r2SCAN on r2SCAN+rVV10 geometries predicts that a C atom (in a molecule with no bond to the surface; bonded to 3 H and C; one of 3 alike) of intact adsorbed NEt3 on Cu(111) (clean surface) (surface coverage 1.14 nm⁻²) (remark: the hole is probably overscreened in this small cell; a charge-transfer final state, so the main line may lie higher) has a Bader charge of C with the core hole (hole charge included) of -1.12 e and an extra electrons in the adsorbate's Bader volumes with the core hole relative to the ground state (overestimate of charge transfer) of 0.40.